DFT results

ZrTi$_{2}$Pt$_{3}$Si$_{3}$ [P3m1] / DFT-r2SCAN / hole effective mass m$_{h}$* harmonically averaged over directions: 0.627 m0
ZrTeS$_{4}$ [P2/m] / MVS / hole effective mass m$_{h}$* harmonically averaged over directions: 0.229 m0